Calculated properties

DFT-HSE06 predicts that PuMgAsN in R-3m, #166 has a calculated band gap of 0.5 eV.
DFT-HSE06 predicts that NiPd3Sn2 in Ibam, #72 has a calculated band gap of 0.0 eV.
DFT-HSE06 predicts that TiH2Te2 in C2/m, #12 has a calculated band gap of 0.0 eV.
DFT-HSE06 predicts that LiTl(BF4)2 in R-3, #148 has a calculated band gap of 7.2 eV.
DFT-r2SCAN predicts that Y2MgCu2 in C2/c has a calculated band gap of 0.0 eV.
DFT-HSE06 gives Cs5PaS5 in C2 a calculated band gap of 3.1 eV.
DFT-HSE06 predicts that Y3PSe2 in P-3m1, #164 has a calculated band gap of 0.0 eV.
DFT-HSE06 gives wulfenite (lead molybdate) a calculated band gap of 3.7 eV.
DFT-HSE06 gives LiSrIrF6 in P312, #149 a calculated band gap of 4.8 eV.
DFT-r2SCAN gives Fe3Rh in Fm-3m a calculated band gap of 0.0 eV.
DFT-r2SCAN predicts that YNp5P6 in C2/m has a calculated band gap of 0.0 eV.
DFT-r2SCAN predicts that Y2IrPd3In2 in P3m1, #156 has a calculated band gap of 0.0 eV.
DFT-r2SCAN gives Zr6CoRh2 in Amm2, #38 a calculated band gap of 0.0 eV.
DFT-HSE06 predicts that Cr2P (dichromium phosphide) in P-62m, #189 has a calculated band gap of 0.0 eV.
GW (G0W0@r2SCAN) gives Mg3(BO3)F3 in P63/m a calculated band gap of 9.6 eV.
DFT-r2SCAN predicts that K2TiW3O12 in R-3m, #166 has a calculated band gap of 3.0 eV.